Computed values

otherwise H-covered Si(001)-(2×1) with SB steps (rebonded), reaction SbH3(g) → SbH2* + H* (dissociative adsorption) at the two atoms of the upper terrace's last dimer (bare Si and bare Si), 4.73 nm² supercell | r2SCAN+rVV10 | interatomic distance of the newly created Sb-Si bond in the reaction product 2.60 angstrom | interatomic distance of the newly created H-Si bond in the reaction product 1.49 angstrom